BaMgSi (space group Pnma), (010) surface, 7.1 Å film by HSE06 → VBM depth below vacuum 3.1 eV
HfZrSi4C6 (space group Cm) by r2SCAN → heat of formation -0.2 eV atom⁻¹
rock-salt indium monoarsenide by r2SCAN → unit cell dimension a 5.684 Å, calculated density 6.864 g/cc, ⟨d_NN⟩ 2.842 Å, average distance between In and its 6 nearest neighbours 2.842 Å; vs experiment: InAs (F-43m): density = 5.67 g/cm³
In4Ga3Te6Se (space group P-1), neutral selenium-on-indium antisite defect (Se_In) (next to 1 Se and 5 Te), vs. pure elements, 28 atoms/cell by PBEsol → energy of formation 0.8 eV
CoPtAl6 (space group Cm) by PBEsol → net magnetic moment μ 0.1 μB/atom
Mn2Fe3Pd3Ni2(110) surface (space group P4mm), thickness t = 5.7 Å by HSE06 (remark: not the ground state) → density of states within about 0.2 eV of the Fermi energy 0.248 states/eV per atom, largest local spin magnetic moment μ_spin 4.547 Bohr magnetons
Mg2HfSnO6 (space group R3), neutral Sn-on-Hf antisite, 40-atom cell, from the pure elements by PBEsol → energy of formation 5.2 eV
Ti5Sb3, (101) film, about 7 Å thick, with Zr for the outermost Ti by PBEsol → density of states within about 0.2 eV of the Fermi energy 1.090 states/eV per atom